Calculated properties

- Cd2SbTe (P-6m2): r2SCAN+rVV10 compression modulus 56 GPa
- CdSnSb2 (I-42d): r2SCAN+rVV10 compression modulus 45 GPa
- CuPt2Se4 (Fd-3m): r2SCAN+rVV10 compression modulus 97 GPa
- MgCoGe2O6 (C2/c): r2SCAN+U compression modulus 133 GPa